Computed values

crystal  symmetry  method  remark  formation energy [eV per atom]
hexagonal B8Ti3Y  P6/mmm  PET-OMAD-S (machine-learned potential)  -  -0.93
tetragonal AuCuZr2  P4/mmm  AM05  -  -0.29
cubic LaSn2  Fd-3m  DFT (r2SCAN)  -  -0.48
rhombohedral LaSeSnY  R3m  DFT (LDA)  -  -1.36
hexagonal GeLa2Ni3  P-6m2  DFT-PBEsol  -  -0.49
orthorhombic Co2FeGe4MnSc2  C222  hybrid DFT (HSE06)  not the ground state  -0.45
monoclinic Se5Ta2  C2/m  rSCAN  doubtful: it includes the strain energy of another functional's geometry  -0.55
orthorhombic AlGaTe3  Cmc21  DFT (LDA)  -  -0.35
trigonal Mo3Nb2W4  P-3m1  TM  doubtful: it includes the strain energy of another functional's geometry  -0.05
orthorhombic Br3Cl3Cs2Li4  I222  DFT (LDA)  -  -1.95
MgMn2HgTe4  Pm  vdW-DF2  not the ground state; doubtful: it includes the strain energy of another functional's geometry  -0.37
tetragonal CaTe5Zn4  I-4m2  DFT-PBEsol  -  -0.55